formula; system; theory; remark; E_form, charge state +1 [eV]
single F-for-O substitution in amorphous-phase In2O3; O site with original O–In bond lengths of 2.15, 2.17, 2.20 and 2.33 Å, E_F at the CBM, referenced to ½F2 and ½O2; r2SCAN; "a learned potential made the glass; not checked against measurements; one site in one model"; -1.29